DFT results

rev-vdW-DF2 gives an isolated Mo adatom on H-terminated Si(100)-(2×1) (one H per dimer atom) (remark: the same calculation in r2SCAN+rVV10 missed its lab check on barriers; the adatom is metastable, as it's lower once it enters or rearranges the surface; it may sink or react before it hops; it lies within the top layers, so is no ordinary adatom; assumes that the spin changes freely along the path) a lowest hopping diffusion barrier of 1.195 eV. DD-r²SCAN predicts that a Zr_Zn center in wurtzite zinc oxide (space group P63mc) (lowest-energy structure taken separately for each charge) (remark: not checked against measurements) has a relaxation volume for q = +2, E_F at the VBM of 12.1 Å³, a trace of the relaxation volume tensor for q = +2, E_F at the CBM of 17.1 Å³, a sensitivity of the defect formation energy to biaxial tensile strain in the (001) plane, charge state +2, electron chemical potential at the VBM of -204 meV/% and a formation energy change per unit tensile strain under [100] uniaxial stress, q = +2, E_F at the valence band maximum of -56 meV/%. DFT (r2SCAN) predicts that an O atom (bonded to 2 In and 1 Ga; to 3 In and 1 Ga without the defect; 2.88 Å from the defect) at interstitial H (charge -1; as a hydroxyl; nearest metals Zn at 2.4 Å, Ga at 2.4 Å, Ga at 2.5 Å, Ga at 2.6 Å and In at 2.7 Å) in amorphous InGaZnO4 of low density (5.53 g/cm³) (remark: such values missed their lab check; a learned potential made the glass; metals trap two of the electrons, and in HSE06 such forms are almost never as stable as charge +1; includes a lasting rearrangement of the glass) has a ¹⁷O QCC (C_Q) of 4.24 MHz and an asymmetry η_Q of the quadrupole coupling tensor of 0.18. transition-state theory on rev-vdW-DF2//r²SCAN+rVV10 gives tetrakis(dimethylamido)hafnium adsorbed on a full inhibitor layer of HCOOH (bound by HCOOH → CHO2* + ½ H2; 7.4 per nm²) on clean (110) surface of tungsten (1.48 nm² slab cell, gas phase at 10 Pa) (remark: not checked against measurements; with estimated vibrations) a log10 of the equilibrium fractional coverage by the intact molecule at 250 °C, ignoring reactions of -9.4. r²SCAN on HSE06 geometries predicts that a N_i center in quartz (silica) (space group P3221) (q = 0, S = 1/2, approximately C1 symmetry) has a net spin magnetization summed over all N sites of 0.37 electrons, a net spin magnetization summed over all O sites of 0.61 electrons and a net spin magnetization summed over all Si sites of 0.02 electrons. ωB97M-V without VV10//ωB97X-D3(BJ) predicts that gaseous TaF5(NCMe) (name: (acetonitrile)pentafluorotantalum) has a permanent dipole moment (PDM) of 8.52 D. ωB97M-V/C-PCM//B3LYP-D4 gives the aqueous-phase hydrolysis of the Si-Ge linkage by water in the SiF3-GeH3 cluster representing SiGe (associative mechanism, in pure water, 3 extra water molecules treated explicitly) (remark: this method missed its lab check) a G(reactant complex) − G(separated reactants) at 25 °C of 22.0 kJ/mol, a Gibbs free energy of the first transition state (Si-O bond formation and H transfer) relative to the separated reactants at 25 °C of 52.1 kJ/mol, a Gibbs energy of the addition intermediate at 25 °C measured from the isolated reactants of 26.7 kJ/mol, a free energy of the second transition state (Si–Ge bond breaking and 2 hydrogen transfers) with respect to the isolated reactants at 25 °C of 86.2 kJ/mol and a G(product complex) − G(separated reactants) at 25 °C of -58.0 kJ/mol. r²SCAN+rVV10 gives the reaction PH3(g) → PH2* + H* (dissociative adsorption; PH2 goes to the Ga atom and H to the P atom) at two bonded surface atoms (bare Ga and bare P) on pristine (110) facet of GaP (1.25 nm² surface cell) a ZPE(TS) − ZPE(adsorbed reactants) of -0.11 eV, a ΔZPE‡ relative to the separated reactants of -0.03 eV, a ΔE_ZPE for reactant adsorption before reaction of 0.08 eV and a zero-point correction to the reaction energy (from the separated reactants to the product) of 0.04 eV. r²SCAN (VASP) gives Nb on Sc's site at the antiphase boundary on (111) in Al3Sc (space group Pm-3m) (with a shift of 1/2[1-10]) (remark: not checked against measurements; the reference site may not be converged) a ΔE_seg (site adjacent to the fault plane, nearest position, negative = segregation favored) of -0.419 eV and a change in the fault energy per 1% of sites (of the Sc sites, estimated for a dilute random solution) of -5.0 mJ/m². r²SCAN-D4/SMD//B3LYP-D4 with no outer waters and a literature proton hydration energy predicts that the reaction [Bi(H2O2)(OH)(H2O)4]²⁺ ⇌ [Bi(HO2)(OH)(H2O)3]⁺ + H2O + H⁺ in aqueous solution (ligand, in any protonation state: peroxide) (remark: the same calculation in ωB97M-V/SMD missed its lab check; the method's mean absolute error on like measurements is 4.0 log units) has an acid dissociation exponent at 25 °C of -1.8. rev-vdW-DF2//r²SCAN+rVV10 predicts that the reaction Sr* + 2 F* + pyridine(g) → Sr vacancy + SrF2(py)(g) (py = pyridine) at a top Sr atom (originally bonded to 7 F) on SrF2(111) (surface unit cell of 1.29 nm²) (remark: not checked against measurements) has an overall reaction energy per atom removed of 5.31 eV. transition-state theory on optB88-vdW//r²SCAN+rVV10 gives GeH4 adsorbed on amorphous Si3N4 with 4.3 NH2 and 4.3 NH per nm² (1.16 nm² cell, gas at 10 Pa) (remark: not checked against measurements; one patch of a glass that a learned potential made; the slab has a lower form) a log10 of the equilibrium fractional coverage by the intact molecule at 250 °C, ignoring reactions of -7.4. DFT (r2SCAN) gives an O atom (bonded to 1 Ga and 2 Zn at 1.85 to 1.93 Å) in a-InGaZnO (In:Ga:Zn = 4:2:3) (sample 2, generated by quenching, no defect introduced) (remark: such values missed their lab check; a learned potential made the glass) a ¹⁷O QCC (C_Q) of 5.87 MHz and an asymmetry η_Q of the quadrupole coupling tensor of 0.76. PBE0-D3(BJ)//ωB97X-D3(BJ) gives the gas-phase dissociative electron attachment e⁻ + MoO2Cl(NMe2) → MoO2(NMe2) + Cl⁻ (remark: not checked against measurements) a 0 K thermochemical limit for the reaction of 0.82 eV. r²SCAN+rVV10 gives a Ge dangling bond (backed by two Si and one Ge) near the interface of SiO2 on relaxed Si0.25Ge0.75(001) (1.4 Å into the Si0.25Ge0.75 from interface 1, total charge 0, reaction: Ge• + HF → Ge-F + H) (remark: one path at one site in one model; the released atom ends up bonded, not free; not checked against measurements) a barrier for the forward reaction of 1.63 eV, an E_a,rev of 1.31 eV and an energy of the final state relative to the initial state of 0.32 eV. ωB97X-D3(BJ) predicts that the transition state of the gas-phase oxidative addition RhCl(CO)2 + H2O → RhH(OH)Cl(CO)2 (singlet path) has an absolute frequency of the imaginary mode of 1023 cm⁻¹ and a Σq_Hirshfeld (atoms of reactant 1) of 0.15 e. PBEsol ΔSCF on r²SCAN+rVV10 geometries predicts that a C atom (bonded to 3 H and N; one of 6 alike) of intact adsorbed ZrCp(NMe2)3 on a-HfO2 (6.7 OH/nm²) (adsorbate coverage of 0.84 per nm²) (remark: not checked against measurements; one small patch, and a learned potential made the glass; a bond of the surface opens) has a shift in C 1s binding energy from that of C bonded to 3 H and N in tris(dimethylamido)cyclopentadienylzirconium vapour of -0.95 eV. binary-encounter-Bethe (BEB) theory on Hartree-Fock orbitals with an ωB97M-V threshold gives gaseous TaClBr4 (name: tetrabromochlorotantalum) (remark: not checked against measurements; Hartree-Fock's electronic state may differ from DFT's) a maximum total ionisation cross section by electron impact of 21.7 Å² and a position of the maximum in the electron ionisation cross-section of 66 eV. scalar-relativistic r²SCAN gives the Li + Cs system (two neutral atoms in free space) (lowest-energy electronic state found) an ε_HOMO(R = 0.8 Å) of -2.42 eV, an ε_HOMO(R = 0.9 Å) of -2.43 eV, an ε_HOMO(R = 1 Å) of -2.39 eV, an ε_HOMO(R = 1.1 Å) of -2.34 eV, an ε_HOMO(R = 1.2 Å) of -2.31 eV and an ε_HOMO(R = 1.3 Å) of -2.28 eV. rev-vdW-DF2 gives an ordered monolayer of the alkyne C12H5F17 (R-C≡CH → RCC* + ½ H2, R = 1H,1H,2H,2H-perfluorodecyl) on bare Mo(110) (2.38 molecules per nm², 1 per cell) (remark: this kind of calculation missed its lab check; such tilts were far too large) a tilt angle of the tails relative to the surface normal of 52 deg. DFT (r2SCAN) predicts that O_i at the Σ5 (210)[001] STGB in RuAl (CsCl type) (areal solute density 2.51 atoms/nm²) has a minimum O-Al distance of 1.80 angstrom, a minimum O-Ru distance of 2.12 angstrom, a Q_Bader of solute O of -1.58 e and a dilation normal to the GB plane relative to the clean GB of 0.18 angstrom. LAK ΔSCF on r²SCAN geometries gives a Zn atom (neighbours O at 1.84, 1.91 and 1.95 Å; nearest metal Zn at 2.90 Å; 2.45 Å from the defect) at an O vacancy (charge +2; the missing O was bonded to 1 In, 1 Ga and 1 Zn; nearest metals Ga at 2.3 Å, Zn at 2.4 Å, In at 2.5 Å, Ga at 2.7 Å and Zn at 3.2 Å) in a-InGaZnO (In:Ga:Zn = 1:3:6) (remark: not checked against measurements; a learned potential made the glass; without the cell's charged background, about 0.2 eV higher per unit of positive charge) an E_B(Zn 2p) − ⟨E_B(Zn 2p, defect-free film)⟩ of 0.67 eV. CCSD(T)//ωB97X-D3(BJ) predicts that the dissociative attachment process e + PtOBr2 → O + PtBr2⁻ in the gas phase (remark: not checked against measurements; a ground state's spin is unsure) has a 0 K thermochemical limit for the reaction of -1.10 eV. B2GP-PLYP-D3(BJ)//ωB97X-D3(BJ) predicts that the removal of NO from gaseous Fe(CO)2(NO)2 to leave Fe(CO)2(NO) (remark: not checked against measurements) has a 0 K bond dissociation energy of 1.41 eV.